hydroxylated monoclinic HfO2(001), with 7.6 bridging OH per nm², C atom (in C8H25HfN4; bonded to 3 H and N; C-N 1.45 Å; one of 6 alike) of reacted Hf(NMe2)4 (turned into C8H25HfN4 (with H from the slab, on Hf and O)), coverage 0.95 per nm²
functional: HSE06 ΔSCF on r2SCAN+rVV10 geometries
remark: not checked against measurements; other products may be lower
core-level C 1s binding-energy shift (relative to C bonded to 3 H and N in gaseous Hf(NMe2)4): 0.08 eV

thermal Ni2Si ALD with NiCl2 as the precursor followed by Si2Cl6 and then H2 as co-reactants on the Ni-terminated (100) face of δ-Ni2Si (b axis shortest, c axis longest), doses: 10 Pa for 2 s then 100 Pa for 10 s then 100 Pa for 10 s, with 5 s purges
functional: a mean-field microkinetic model on rev-vdW-DF2 (worse than guessing on published processes)
remark: this model missed its lab check; growth from the precursor alone may be false; rests on which adsorbates are assumed to crowd each other; the precursor would condense; the film may be impure; a dose's limit may be the assumed depth at some temperatures; near this end, growth may be false, as a reactant would probably just condense
lowest temperature of the ALD window (scanned from 50 to 400 °C): 100 °C
highest temperature of the ALD window (scanned from 50 to 400 °C): 275 °C

GaF3(01-12) at its fivefold site, reaction Ga(NH3)* + 3 F* → Ga vacancy + GaF3(NH3)(g) at a top Ga atom (originally bonded to 5 F), 2.01 nm² cell
functional: HSE06-D3(BJ)//r2SCAN+rVV10
remark: not checked against measurements
desorption energy of the etch product: 4.98 eV

Σ41 (338)[1-10] symmetric tilt grain boundary in bcc Nb
functional: r2SCAN
remark: not checked against measurements; may depend on the cell's size
work of separation: 4.17 J/m²

(0001) surface of LaF3, reaction La* + F* + HCOOH(g) → La(HCOO)* + HF(g) at a top La atom (originally bonded to 9 F), surface area of 1.33 nm² per cell
functional: rev-vdW-DF2//r2SCAN+rVV10
remark: not checked against measurements
reaction energy of the ligand's uptake: 0.05 eV

F2 on mono-F-terminated Si(100)-(2×1), both dimer atoms carrying one F each, coverage 0.85 per nm², reacted: split into 2 × F (on Si), 1 F-F bond opened
functional: rev-vdW-DF2//r2SCAN+rVV10
remark: not checked against measurements; other products may be lower
reactive adsorption energy from the gas (negative if exothermic): -8.01 eV

alpha-GeTe (R3m), Ru(i) center
functional: r2SCAN+rVV10 with HSE06 band edges
remark: a lower state may be missing; spin-orbit coupling matters here, and is left out; less sure for a partly filled d or f shell; this method missed its lab check
transition level above valence band (+1/0): 0.02 eV
transition level below conduction band (+1/0): 0.70 eV

amorphous In-Ga-Zn oxide (In:Ga:Zn = 1:1:2), Zn atom (bonded to 5 O at 1.92 to 2.33 Å), defect-free, quenched sample 4
functional: r2SCAN with semicore states
remark: such values missed their lab check; a learned potential made the glass; the sign means little, as η is near 1
quadrupole coupling C_Q of ⁶⁷Zn: 27.9 MHz